Q: What does r²SCAN give for TiNi9Ge2 (space group P-3m1)?
A: The computed electronic band gap is 0.0 eV.